formula	system	theory	remark	result
β-Si$_3$N$_4$(0001) (NH$_2$: 6.0/nm², NH: 6.0/nm²)	reaction N-H* + TiCp(NMe2)3 → N-Ti(C5H5)(NMe2)2* + HNMe2 (first ligand exchange), in-plane supercell area of 1.50 nm²	transition-state theory on r2SCAN+rVV10	this method missed its lab check on barriers	log10 surface reaction rate constant (s⁻¹, from the adsorbed state, 100 °C) -7.7; log10 surface reaction rate constant (s⁻¹, from the adsorbed state, 200 °C) -3.6; log10 surface reaction rate constant (s⁻¹, from the adsorbed state, 300 °C) -0.9; log10 surface reaction rate constant (s⁻¹, from the adsorbed state, 400 °C) 1.0
hydroxylated α-cristobalite SiO$_2$(101) (4.9 OH/nm², single silanols)	etch step (*CH2)SiF(CH3)2 + HF(g) + H2O(g) → *CH3 + H2O(g) + SiF2(CH3)2(g) (HF breaking the last Si-C back bond, with H2O as the proton's relay), simulation cell of 1.63 nm²	transition-state theory on HSE06-D3(BJ)//r2SCAN+rVV10 with a CCSD(T) cluster correction	r2SCAN+rVV10 missed its lab check on barriers	log10 of the elementary-step rate constant in s⁻¹ from the adsorbed state at T = 25 °C -23.8; log10 of the elementary-step rate constant in s⁻¹ from the adsorbed state at T = 250 °C -8.4; log10 of the elementary-step rate constant in s⁻¹ from the adsorbed state at T = 600 °C -0.1
bare Cu2O(111)	reaction InMe3 → InMe2* + Me* (dissociative adsorption), in-plane supercell area of 1.24 nm²	transition-state theory on r2SCAN+rVV10	this method missed its lab check on barriers; a lower path may exist; a more strongly bound state lies off this path; the gas binds more strongly elsewhere, from where a barrier would be higher; the reference surface relaxed to a lower form; the surface rearranged as it relaxed	log10 surface reaction rate constant (s⁻¹, from the adsorbed state, 100 °C) 7.6; log10 surface reaction rate constant (s⁻¹, from the adsorbed state, 200 °C) 8.6; log10 surface reaction rate constant (s⁻¹, from the adsorbed state, 300 °C) 9.3; log10 surface reaction rate constant (s⁻¹, from the adsorbed state, 400 °C) 9.7
otherwise clean Si0.5Ge0.5(001)-2×1, strained to the lattice of Si (−2.0%)	reaction BH* → B* + H* (decomposition of an adsorbed fragment; the group's H moves to a surface Si atom that is two bonds from its site) bridging the two atoms of one dimer (Si and Si), 2.36 nm² cell	transition-state theory on rev-vdW-DF2//r2SCAN+rVV10	r2SCAN+rVV10 missed its lab check on barriers; may be too high, as neighbouring dimers tilt alike at a saddle; one random arrangement of the alloy	log₁₀ of the first-order rate constant for barrier crossing at 400 °C, in s⁻¹ 2.9; log₁₀ of the first-order rate constant for barrier crossing at 600 °C, in s⁻¹ 5.3; log₁₀ of the first-order rate constant for barrier crossing at 800 °C, in s⁻¹ 6.7; log₁₀ of the first-order rate constant for barrier crossing at 1000 °C, in s⁻¹ 7.8
H-Si(111) surface	reaction Cl(g) + H* → HCl(g) (abstraction by a radical) at a surface Si atom, in-plane supercell area of 1.15 nm²	transition-state theory on RPBE//r2SCAN+rVV10	r2SCAN+rVV10 missed its lab check on barriers; a lower path may exist; a state is metallic, and so sensitive to the k-mesh; other bonds change too; the surface has already gained unpaired spins	log10 surface reaction rate constant (s⁻¹, from the adsorbed state, 400 °C) 9.6; log10 surface reaction rate constant (s⁻¹, from the adsorbed state, 600 °C) 10.5; log10 surface reaction rate constant (s⁻¹, from the adsorbed state, 800 °C) 11.1; log10 surface reaction rate constant (s⁻¹, from the adsorbed state, 1000 °C) 11.6
mono-Br-terminated Ge(100)-(2×1) (one Br bonded to each dimer atom)	etch step (*Ge)GeBr3 + F(g) → *Ge• + GeBr3F(g) (F• breaking the last Ge-Ge back bond; once the site has reacted with 2 Br2), surface area of 1.28 nm² per cell	transition-state theory on HSE06-D3(BJ)//r2SCAN+rVV10	this method missed its lab check on barriers; includes the strain of a crowded layer; semilocal DFT tends to lower or remove radicals' barriers	log10 k$_{ads}$→TS (s⁻¹) at 25 °C, adsorbed state as reactant 10.3; log10 k$_{ads}$→TS (s⁻¹) at 250 °C, adsorbed state as reactant 11.1; log10 k$_{ads}$→TS (s⁻¹) at 600 °C, adsorbed state as reactant 11.6
clean InP(110)	reaction Zn(C2H5)2(g) → ZnC2H5* + C2H5* (dissociative adsorption; ZnC2H5 goes to the P atom and C2H5 to the In atom) at two top atoms that face each other across a trough (bare In and bare P), 1.47 nm² cell	transition-state theory on r2SCAN+rVV10	this method missed its lab check on barriers	log10 surface reaction rate constant (s⁻¹, from the adsorbed state, 400 °C) 11.4; log10 surface reaction rate constant (s⁻¹, from the adsorbed state, 550 °C) 11.8; log10 surface reaction rate constant (s⁻¹, from the adsorbed state, 700 °C) 12.0
bare Co(0001)	reaction F* + H* → HF (ligand's removal by adsorbed hydrogen; following HF → F* + H*), 0.84 nm² cell	transition-state theory on r2SCAN+rVV10	not checked against measurements	log₁₀ of the first-order rate constant for barrier crossing at 100 °C, in s⁻¹ -9.0; log₁₀ of the first-order rate constant for barrier crossing at 200 °C, in s⁻¹ -4.1; log₁₀ of the first-order rate constant for barrier crossing at 300 °C, in s⁻¹ -0.9; log₁₀ of the first-order rate constant for barrier crossing at 400 °C, in s⁻¹ 1.4
hydroxylated α-Al$_2$O$_3$(0001) (15.3 bridging OH nm⁻²)	reaction O-H* + O-Al(NMe2)2* → (O)2Al(NMe2)* + HNMe2 (later ligand exchange; following O-H* + Al(NMe2)3 → O-Al(NMe2)2* + HNMe2; the grafted Al is bonded to one O and one OH of the surface), in-plane supercell area of 1.37 nm²	transition-state theory on HSE06-D3(BJ)//r2SCAN+rVV10	r2SCAN+rVV10 missed its lab check on barriers; the products lie above the transition state	base-10 logarithm of the first-order rate constant in s⁻¹ from the initial state at 100 °C 8.2; base-10 logarithm of the first-order rate constant in s⁻¹ from the initial state at 200 °C 9.1; base-10 logarithm of the first-order rate constant in s⁻¹ from the initial state at 300 °C 9.7; base-10 logarithm of the first-order rate constant in s⁻¹ from the initial state at 400 °C 10.1
hydroxylated monoclinic ZrO$_2$ ($\bar{1}$11) with a bridging OH density of 4.5 nm⁻²	reaction O-H* + Zr(MeCp)2Me(OMe) → O-Zr(MeCp)2(OMe)* + CH4 (first ligand exchange), in-plane supercell area of 1.33 nm²	transition-state theory on HSE06-D3(BJ)//r2SCAN+rVV10	r2SCAN+rVV10 missed its lab check on barriers	log10 surface reaction rate constant (s⁻¹, from the adsorbed state, 100 °C) 5.4; log10 surface reaction rate constant (s⁻¹, from the adsorbed state, 200 °C) 7.0; log10 surface reaction rate constant (s⁻¹, from the adsorbed state, 300 °C) 8.1; log10 surface reaction rate constant (s⁻¹, from the adsorbed state, 400 °C) 8.9
bare AlN(10$\bar{1}$0) surface	reaction GaCl3(g) → GaCl2* + Cl* (dissociative adsorption; GaCl2 goes to the N atom and Cl to the Al atom) at two top atoms that face each other across a trough (bare Al and bare N), A = 1.23 nm² per surface cell	transition-state theory on ωB97M-V//r2SCAN+rVV10	r2SCAN+rVV10 missed its lab check on barriers; other bonds change too	log10 k$_{ads}$→TS (k in s⁻¹) at 1100 °C 12.1; log10 k$_{ads}$→TS (k in s⁻¹) at 1350 °C 12.2; log10 k$_{ads}$→TS (k in s⁻¹) at 1600 °C 12.3
otherwise clean GaAs(001)-β2(2×4)	reaction SH* → S* + H* (decomposition of an adsorbed fragment; the group's H moves to a surface As atom that is three or more bonds from its site, and its S atom bonds to a surface Ga atom that is two bonds from its site) at a threefold atom at the trench's edge and the dimer atom that it bears (Ga-SH and As-H), 2.55 nm² cell	transition-state theory on HSE06-D3(BJ)//r2SCAN+rVV10	r2SCAN+rVV10 missed its lab check on barriers	log₁₀ of the first-order rate constant for barrier crossing at 400 °C, in s⁻¹ 5.0; log₁₀ of the first-order rate constant for barrier crossing at 550 °C, in s⁻¹ 6.2; log₁₀ of the first-order rate constant for barrier crossing at 700 °C, in s⁻¹ 7.0
fivefold site of ScF$_3$(100)	ligand transfer F* + TiCl4 → Cl* + TiFCl3, which hands Cl to a top Sc atom (originally bonded to 5 F), surface area of 1.62 nm² per cell	transition-state theory on HSE06-D3(BJ)//r2SCAN+rVV10	r2SCAN+rVV10 missed its lab check on barriers; a higher saddle may lie on the way; a lower path may exist; the products lie above the transition state	log10 k$_{ads}$→TS (s⁻¹) at 150 °C, adsorbed state as reactant 4.7; log10 k$_{ads}$→TS (s⁻¹) at 250 °C, adsorbed state as reactant 6.4; log10 k$_{ads}$→TS (s⁻¹) at 350 °C, adsorbed state as reactant 7.5
amorphous Ta$_2$O$_5$ with a surface OH concentration of 4.7 per nm²	reaction O-H* + O-AlMe2* → (O)2AlMe* + CH4 (later ligand exchange; following O-H* + AlMe3 → O-AlMe2* + CH4; the grafted Al is bonded to one O and one OH of the surface), A = 1.27 nm² per surface cell	transition-state theory on r2SCAN+rVV10	this method missed its lab check on barriers; one patch of a glass that a learned potential made	log₁₀ of the first-order rate constant for barrier crossing at 100 °C, in s⁻¹ 0.4; log₁₀ of the first-order rate constant for barrier crossing at 200 °C, in s⁻¹ 2.9; log₁₀ of the first-order rate constant for barrier crossing at 300 °C, in s⁻¹ 4.5; log₁₀ of the first-order rate constant for barrier crossing at 400 °C, in s⁻¹ 5.7
hydroxylated hexagonal La$_2$O$_3$(0001) (10.0 OH nm⁻²)	reaction O-H* + Ti(NMe2)4 → O-Ti(NMe2)3* + HNMe2 (first ligand exchange), A = 1.20 nm² per surface cell	transition-state theory on ωB97M-V//r2SCAN+rVV10	r2SCAN+rVV10 missed its lab check on barriers	log10 k$_{ads}$→TS (k in s⁻¹) at 100 °C 10.0; log10 k$_{ads}$→TS (k in s⁻¹) at 200 °C 10.7; log10 k$_{ads}$→TS (k in s⁻¹) at 300 °C 11.2; log10 k$_{ads}$→TS (k in s⁻¹) at 400 °C 11.5
RuAl(110) with 1.0 Cl per nm² on its terrace	etch step *RuCl + *Cl → RuCl2(g) (the Ru is an adatom, and takes Cl from the terrace), 1.00 nm² cell	transition-state theory on rev-vdW-DF2//r2SCAN+rVV10	not checked against measurements; a higher saddle may lie on the way; a lower path may exist; its electronic state is in doubt; r2SCAN+rVV10's magnetism here may be an artefact; the products lie above the transition state	log10 of the barrier-crossing rate constant in s⁻¹ at 25 °C -1.3; log10 of the barrier-crossing rate constant in s⁻¹ at 250 °C 4.6; log10 of the barrier-crossing rate constant in s⁻¹ at 600 °C 7.7
amorphous Si$_2$N$_2$O with 1.7 × 10¹⁴ NH$_2$/cm², 3.4 × 10¹⁴ OH/cm² and 3.4 × 10¹⁴ NH/cm²	etch step (*N)(*O)2Si(NH2) + HCl(g) → (*N)(*O)2SiCl + NH3(g) (HCl replacing NH2), reacting Si: initial d(Si-O) = 1.63, 1.64 Å, d(Si-N) = 1.71, 1.72 Å, 1.71 Å bond broken, 1.18 nm² supercell	transition-state theory on rev-vdW-DF2//r2SCAN+rVV10	r2SCAN+rVV10 missed its lab check on barriers; a higher saddle may lie on the way; a proton is already shared or passed in the adsorbed state; its edge-sharing tetrahedra may be unusually reactive; one patch of a glass that a learned potential made; one site of one small amorphous model; the saddle covers only a later part of the step; the surface is metastable, as it has a lower form	log10 of the elementary-step rate constant in s⁻¹ from the adsorbed state at T = 25 °C 2.6; log10 of the elementary-step rate constant in s⁻¹ from the adsorbed state at T = 250 °C 7.0; log10 of the elementary-step rate constant in s⁻¹ from the adsorbed state at T = 600 °C 9.4
hydroxylated monoclinic HfO$_2$ (001) with a bridging OH density of 7.6 nm⁻²	reaction O-H* + O-ZnEt* → (O)2Zn* + C2H6 (later ligand exchange; following O-H* + ZnEt2 → O-ZnEt* + C2H6; the grafted Zn is bonded to two O and one OH of the surface), in-plane supercell area of 1.06 nm²	transition-state theory on rev-vdW-DF2//r2SCAN+rVV10	r2SCAN+rVV10 missed its lab check on barriers	base-10 logarithm of the rate constant in s⁻¹ for crossing the activation barrier at 100 °C -8.3; base-10 logarithm of the rate constant in s⁻¹ for crossing the activation barrier at 200 °C -3.9; base-10 logarithm of the rate constant in s⁻¹ for crossing the activation barrier at 300 °C -1.0; base-10 logarithm of the rate constant in s⁻¹ for crossing the activation barrier at 400 °C 1.0
rutile-TiO$_2$(110), adsorbate-free	reaction NH3 → NH2* + H* (dissociative adsorption), A = 1.15 nm² per surface cell	transition-state theory on ωB97M-V//r2SCAN+rVV10	r2SCAN+rVV10 missed its lab check on barriers; sensitive to the slab's thickness	log10 k$_{ads}$→TS (k in s⁻¹) at 100 °C 2.6; log10 k$_{ads}$→TS (k in s⁻¹) at 200 °C 4.6; log10 k$_{ads}$→TS (k in s⁻¹) at 300 °C 5.9; log10 k$_{ads}$→TS (k in s⁻¹) at 400 °C 6.8
adsorbate-free W(110)	reaction Me* + H* → CH4 (ligand's removal by adsorbed hydrogen; following CH4 → Me* + H*), A = 1.13 nm² per surface cell	transition-state theory on RPBE//r2SCAN+rVV10	not checked against measurements	lg(k/s⁻¹), intermediate → TS, at 100 °C -4.8; lg(k/s⁻¹), intermediate → TS, at 200 °C -0.6; lg(k/s⁻¹), intermediate → TS, at 300 °C 2.0; lg(k/s⁻¹), intermediate → TS, at 400 °C 3.9
bare Cu(111)	reaction NMe2* + H* → HNMe2 (ligand's removal by adsorbed hydrogen; following HNMe2 → NMe2* + H*), 0.88 nm² cell	transition-state theory on r2SCAN+rVV10	not checked against measurements	log10 k$_{IS}$→TS (k in s⁻¹, IS = start of the path) at 100 °C 0.2; log10 k$_{IS}$→TS (k in s⁻¹, IS = start of the path) at 200 °C 3.2; log10 k$_{IS}$→TS (k in s⁻¹, IS = start of the path) at 300 °C 5.1; log10 k$_{IS}$→TS (k in s⁻¹, IS = start of the path) at 400 °C 6.4
uncovered GaP (110) crystal face	etch step *PH2 + *PH → *P + PH3(g) (PH3 forming from PH2 and a neighbouring PH; once the site has reacted with 3 HF), simulation cell of 1.25 nm²	transition-state theory on RPBE//r2SCAN+rVV10	not checked against measurements; the initial surface may have a lower form; the products lie above the transition state	base-10 logarithm of the rate constant k (s⁻¹) for crossing the activation barrier at 25 °C 3.6; base-10 logarithm of the rate constant k (s⁻¹) for crossing the activation barrier at 250 °C 7.7; base-10 logarithm of the rate constant k (s⁻¹) for crossing the activation barrier at 600 °C 9.9
bare (111) facet of bixbyite-structured In$_2$O$_3$	ligand transfer O* + SOF2 → O-SOF* + F*, which hands F to a top In atom (originally bonded to 5 O), surface area of 1.78 nm² per cell	transition-state theory on HSE06-D3(BJ)//r2SCAN+rVV10	not checked against measurements; a higher saddle may lie on the way; a ligand has nearly transferred in the adsorbed state	log10 k$_{ads}$→TS (s⁻¹) at 150 °C, adsorbed state as reactant -0.2; log10 k$_{ads}$→TS (s⁻¹) at 250 °C, adsorbed state as reactant 2.4; log10 k$_{ads}$→TS (s⁻¹) at 350 °C, adsorbed state as reactant 4.2
(2×1)-reconstructed Si(100) surface with each dimer atom capped by a single H	etch step (*Si)2(*SiH)Si• + Cl2(g) → (*Si)2(*SiH)SiCl + Cl(g) (the dangling bond taking Cl from Cl2), simulation cell of 1.18 nm²	transition-state theory on HSE06-D3(BJ)//r2SCAN+rVV10	this method missed its lab check on barriers; its electronic state is in doubt; semilocal DFT tends to lower or remove radicals' barriers	log10 of the elementary-step rate constant in s⁻¹ from the adsorbed state at T = 25 °C 8.3; log10 of the elementary-step rate constant in s⁻¹ from the adsorbed state at T = 250 °C 9.9; log10 of the elementary-step rate constant in s⁻¹ from the adsorbed state at T = 600 °C 10.8